Simulation summary

compound	space group	case	functional	result
Cs2UO2Br4	C2/m	-	r²SCAN	ΘD (elastic) 106.0 K
B3Co6GeHf3Si2	Fmm2	-2.25% equibiaxial strain in (001)	HISS	volume 11.2 Å³ per atom
HgN6	P2_1/c	-	PBEsol+D3(BJ)	mh* (harmonic average over directions) 2.347 m0
Rh8Al5Ga3	P1	P1 order with 50% unlike pairs	PBEsol	E_rel (reference: P1 ordering, 58% unlike pairs) -0.396 meV per atom
CuPd2Zr	I4/mmm	-	PBEsol	ΔEf -0.63 eV/atom
CdCu4S4Se4Si2Zn	P1	-1% [010] uniaxial strain	PBEsol	volume 19.6 Å³ per atom
CuFeNi5	Imm2	-	SevenNet-0 (machine-learned potential)	arithmetic mean of the Voigt and Reuss shear moduli 68.34 GPa; Young's modulus E in the Hill approximation 182.8 GPa; Poisson's ratio from the Hill-averaged bulk and shear moduli 0.338; longitudinal sound velocity vl (polycrystalline) 5.576 km s⁻¹; transverse acoustic velocity vT in polycrystalline form 2.759 km s⁻¹; ΘD (elastic) 415.7 K
Cd3S4Se4Zn5	P3m1	pressurized to 6 GPa	PBEsol+U	theoretical E_gap 0.87 eV